Simulation summary

[rev-vdW-DF2] an adlayer of NO on Si-terminated Mo3Si(110), 1.35 nm² cell (remark: not checked against measurements; the surface itself rearranges): ΔE_ads per adsorbate (mean, 11.8 nm^-2, negative = exothermic) = -1.97 eV, ΔE_ads per adsorbate (mean, 13.3 nm^-2, negative = exothermic) = -1.78 eV, ΔE_ads per adsorbate (mean, 14.0 nm^-2, negative = exothermic) = -1.71 eV
[r²SCAN+rVV10//rev-vdW-DF2] NO adlayer on the Si-terminated HfSi(210) surface (b < c < a), surface cell area 1.07 nm² (remark: not checked against measurements; the surface itself rearranges; at best metastable in rev-vdW-DF2): ΔE_ads per adsorbate (mean, 9.4 nm^-2, negative = exothermic) = -2.51 eV, ΔE_ads per adsorbate (mean, 10.3 nm^-2, negative = exothermic) = -2.39 eV
[rev-vdW-DF2] molybdenum (110) surface with adsorbed CH3, surface cell area 1.12 nm² (remark: at best metastable in rev-vdW-DF2; a forced packing, past saturation): ΔE_ads per adsorbate (mean, 12.5 nm^-2, negative = exothermic) = -1.58 eV
[RPBE//rev-vdW-DF2] adlayer of iPr-dad on Si-terminated CoSi2(111), 1.49 nm² cell, iPr-dad: 1,4-diisopropyl-1,4-diazabutadiene (remark: not checked against measurements; a forced packing, past saturation): ΔE_ads per adsorbate (mean, 2.7 nm^-2, negative = exothermic) = 1.57 eV, ΔE_ads per adsorbate (mean, 3.4 nm^-2, negative = exothermic) = 4.45 eV